Formula, Space group, Case, Functional, Remark, E − E(FM start) [meV per Cr atom]
orthorhombic perovskite LaCrO3, -, spin-paired calculation, r2SCAN+rVV10, doubtful: it includes the strain energy of another functional's geometry, 1947
K3CrF7, "P4/mbm, no. 127", spin-paired calculation, PBEsol, doubtful: it includes the strain energy of another functional's geometry, 958.5
NiAs-type CrSb, "P63/mmc, no. 194", "AFM, alternating (0001) planes", PBEsol, doubtful: it includes the strain energy of another functional's geometry, -122.6
CrNbO4, "Cmmm, no. 65", "AFM, alternating (110) planes", PBEsol+U, doubtful: it includes the strain energy of another functional's geometry, -10.92